crystal & symmetry & theory & remark & top zone-centre optical mode [cm^-1] \\
\hline
Sn8Cu2AgIn & I4/mmm, No. 139 & HSE06 & without LO-TO splitting & 148 \\
Ti2S & P-3m1, No. 164 & PBEsol & without LO-TO splitting & 409 \\